Compound	Symmetry	Functional	Result
WAl₄	Cm, monoclinic	PBE0	unit cell dimension a 5.242 angstrom; lattice parameter b 17.734 angstrom; c lattice constant 5.212 angstrom; angle between the a and c axes 99.86 °
Bi12GeO20	I23	B3LYP	ε_∞ 5.13